According to PET-OMat-S (machine-learned potential), Ba₂SrIrO₆ [Fm3̄m, cubic] (-3% uniaxial strain along [001], other dimensions held) (remark: not the ground state) has a strain energy E_s of 10.89 meV per atom and a longitudinal stress in uniaxial tension (+) or compression (−) of -7.567 GPa.

According to PBEsol, MnFe₂Ni₉ [Cmmm, orthorhombic] (+3% biaxial strain in the (100) plane, other dimensions held) has a total magnetic moment per atom of 1.2 μB per atom.

At the HSE06 level, TaNb₃N₄ [Pmm2, orthorhombic] shows a computed electronic band gap of 0.9 eV.

According to PBEsol, FePt₂Ni [P4/mmm, tetragonal] has a total magnetic moment per atom of 1.2 μB per atom.

According to CHGNet 0.3.0 (machine-learned potential), TaMoNbWN₄ [Pmm2, orthorhombic] (+1.5% shear strain between [100] and [010]) has a strain energy E_s of 0.494 meV per atom and a shear stress σ_s of 0.962 GPa.

According to PBE, HfWVC₃ [P3̄m1, trigonal] (at 5 GPa) (remark: without LO-TO splitting) has a highest-frequency Γ mode without LO–TO splitting of 703 cm⁻¹.

According to PBEsol, CoPd3GeSi3 [Pm] (+2% biaxial strain in the (001) plane) has a density of states within about 0.2 eV of the Fermi energy of 0.284 states/eV per atom, a strain energy E_s of 8.063 meV per atom and a mean in-plane stress (negative in compression) of 4.552 GPa.

At the r²SCAN level, BaMn₂B₂O₆ [I4/mcm, tetragonal] shows a total magnetic moment per atom of 0.0 μB per atom.

Experimentally, TiCu (amorphous) has a density of 6.25 g/cm³. At the PBE level, TiCu [P6̄m2, hexagonal] shows an a of 2.707 Å, a unit-cell parameter c of 4.554 Å, a calculated density of 6.401 g/cm³ and a ⟨d_NN⟩ of 2.707 Å.

At the PET-OMat-S (machine-learned potential) level, TiCr₃N₄ [Pm3̄m, cubic] (remark: not the ground state) shows a bulk modulus K of 253 GPa.

According to PBEsol, InPbTe₂ [P4/mmm, tetragonal] has a cell volume per atom of 31 Å³/atom.

At the SevenNet-0 (machine-learned potential) level, TaNbP₂ [Imm2, orthorhombic] shows a lowest zone-centre optic mode frequency (negative when imaginary) of 109.8 cm⁻¹.